Calculated properties

## MnCoCuAl (F-43m)
DFT (r2SCAN) results
remark: doubtful: it includes the strain energy of another functional's geometry
energy of mixing from MnCo2Al and MnCu2Al in the Fm-3m structure: 27.39 meV/atom

## CsVS2O8 (P-3), neutral S self-interstitial (S_i), 36 atoms/cell
DFT (r2SCAN) results
largest shift of a host atom: 1.465 Å